tetragonal Mg₂Y (I4₁/amd, #141), Ta_Y defect, 1/8 substitution by r2SCAN -> lattice constant c 27.43 Å, mean distance between the dopant and its 12 nearest neighbours 3.173 Å, per-atom volume change ΔV/V_0 -3.458 %
1T-NbSe2 (P-3m1) by r2SCAN+rVV10 -> lattice parameter a 3.489 Å, lattice constant c 6.286 Å [experiment: a = 3.53, c = 6.29 Å (1T)]
tetragonal UFe₂Si₂(100) surface (I4/mmm, #139), film thickness 3.9 Å by r2SCAN (remark: doubtful) -> work function 4.3 eV
MgS (Cmc21) by PBEsol -> hole effective mass (harmonic mean over directions) 0.678 mₑ, Hill shear modulus 17.84 GPa, isotropic Young's modulus in the Voigt–Reuss–Hill (VRH) scheme 48.57 GPa, ν_H 0.361, longitudinal wave speed c_L in a polycrystal 6.284 km/s, v_t (polycrystal) 2.930 km/s
LiZnCl3 (C2/m), sheet, 1 layer by r2SCAN+D4 -> CBM depth below vacuum 2.8 eV
Li2PdBr6 (P-31m), neutral Br vacancy, 27-atom cell by r2SCAN+D3(BJ) -> mean outward relaxation of the nearest neighbours around the defect 0.149 Å, largest atomic shift in the host crystal 0.195 Å
rutile tungsten(IV) oxide(101) surface, film thickness 4.7 Å by PBEsol -> calculated VBM–CBM gap 0.0 eV
tetragonal Ru₄Al₃B₂ (P4/mmm, #123), Ge_Al defect (next to 2 Al, 4 B and 8 Ru), 1/12 substitution by r2SCAN -> energy of substitution 2.5 eV